Simulation summary

Ta(CH₃O)Br₄ + CH₃OH → Ta(CH₃O)₂Br₃ + HBr (gas-phase protonolysis); ωB97X-D3(BJ); Ta-Br distance (reacting bond in the first reactant) 2.48 Å; Ta-Br Mayer bond order (reacting bond in the first reactant) 1.12; Hirshfeld charge on the Ta in the first reactant 0.56 e; H-O distance (reacting bond in the second reactant) 0.96 Å; H-O Mayer bond order (reacting bond in the second reactant) 0.98